Computed values

Within HSE06-D3(BJ)//r2SCAN+rVV10 with a ωB97M-V cluster correction, the reaction N-SiI3* + NH3 → N-SiI2(NH2)* + HI (co-reactant's ligand exchange; following N-H* + SiI4 → N-SiI3* + HI; the grafted Si is bonded to one NH of the surface) on β-Si3N4(0001) (NH2: 6.0/nm², NH: 6.0/nm²) (1.50 nm² surface cell) (remark: not checked against measurements) is found to have a ΔE_ads of the pre-reaction complex (negative when bound) of -0.41 eV, an E(separated products) − E(separated reactants) of 0.16 eV, a reaction energy ΔE from non-interacting reactants to adsorbed products, desorption not included of -0.18 eV and a desorption energy E_des of the gaseous product of 0.34 eV.

The reaction Y-O-H* + SiH(NMe2)3 → Y-O-SiH(NMe2)2* + HNMe2 (next cycle's ligand exchange; following O-H* + YCp3 → O-Y(C5H5)2* + CpH and then O-Y(C5H5)2* + H2O → O-Y(C5H5)(OH)* + CpH and then O-Y(C5H5)(OH)* + H2O → O-Y(OH)2* + CpH; the grafted Y is bonded to three O and one OH of the surface) on (101)-oriented alpha-cristobalite SiO2 with a silanol number of 4.9 OH/nm2 (all single silanols) (1.63 nm² surface cell) was studied in HSE06-D3(BJ)//r2SCAN+rVV10 (remark: not checked against measurements; a surface group had already gained or lost an atom, unlike in the equation; the reference surface relaxed to a lower form; the starting fragment isn't quite the equation's), where its ΔE_ads of the pre-reaction complex (negative when bound) equals -1.21 eV, its E(separated products) − E(separated reactants) equals -0.91 eV, its reaction energy ΔE at the best site sampled, with reactants and products at infinite separation equals -1.57 eV, its reaction energy ΔE from non-interacting reactants to adsorbed products, desorption not included equals -1.20 eV and its desorption energy E_des of the gaseous product equals 0.28 eV.

The etch step (*Ge)GeH2(OH) + H2O(g) → *GeH + GeH2(OH)2(g) (H2O breaking the last Ge-Ge back bond) on H-covered Ge(111) with one adatom bound to each topmost Ge (1.25 nm² supercell) was studied in RPBE//r2SCAN+rVV10 (remark: not checked against measurements), where its ΔE_ads prior to reaction (< 0 when bound) equals 0.02 eV, its E(separated products) − E(separated reactants) equals 0.05 eV, its adsorbed product complex energy with respect to the isolated reactants equals 0.25 eV and its desorption energy of the gas-phase product equals -0.20 eV.

The etch step Cl2(g) → Cl (on a further Si) + Cl (on a further Si and its neighbour Si), with the surface's Si-Si parted (the first reaction of Cl2 near the C-Si dimer bond of (*Si)2(*SiCl)CCl; C in place of the reacting Si atom) on Si(100)-(2×1), with one Cl on each dimer atom (1.18 nm² cell) was studied in RPBE//r2SCAN+rVV10 (remark: not checked against measurements), where its ΔE_ads prior to reaction (< 0 when bound) equals 0.09 eV and its product energy relative to the separated reactants equals 0.00 eV.

The reaction (O)2AlMe* + H2O → (O)2Al(OH)* + CH4 (co-reactant's ligand exchange; following O-H* + AlMe3 → O-AlMe2* + CH4 and then O-H* + O-AlMe2* → (O)2AlMe* + CH4; the grafted Al is bonded to two O and one OH of the surface) on hydroxylated α-Al2O3(0001), with 15.3 bridging OH per nm² (1.37 nm² cell) was studied in rev-vdW-DF2//r2SCAN+rVV10 (remark: not checked against measurements), where its adsorption energy of the reactant before it reacts (negative values mean binding) equals -0.64 eV, its energy of reaction between isolated reactants and isolated products equals -1.48 eV, its product-complex energy relative to the separated reactants (products adsorbed, not yet desorbed) equals -1.63 eV and its E_des of the gaseous product equals 0.15 eV.